First-principles data

EV93 gives Ba2CaCu2ZnO6 in P4/mmm a calculated energy band gap of 0.0 eV. TM gives Hf6Ga2N in P-3m1 a N(E) within ~0.4 eV of EF of 0.788 states/eV per atom. vdW-DF-cx gives an As(N) center in Al2NP in Pmc21 (sublattice concentration 1/16) (remark: doubtful: it includes the strain energy of another functional's geometry) a substitution energy E_sub of 2.5 eV. DFT-PBEsol gives a Ta(Y) center (11-fold site) in Y6NiSb2 in P-62m (sublattice concentration 1/18) a unit-cell parameter a of 8.159 Å, a c of 3.941 Å, a doped-site bond distance d_avg, averaged over the 11 nearest neighbours of 3.291 Å and an atomic volume change ΔΩ/Ω0 of -2.572 %.